amorphous phase of InGaZnO4 (270 K/ps quench), O atom (bonded to 1 Ga and 3 Zn; 3.03 Å from the defect) at an O vacancy holding two H (charge +2; as one H on metal and a hydroxyl; the missing O was bonded to 1 In, 1 Ga and 2 Zn; nearest metals Ga at 1.8 Å, In at 2.1 Å, Zn at 2.4 Å, Zn at 2.5 Å and In at 3.5 Å); LAK on r2SCAN geometries (remark: such values missed their lab check; a learned potential made the glass; the sign means little, as η is near 1); electric quadrupole coupling constant C_Q of the O-17 nucleus: 2.57 MHz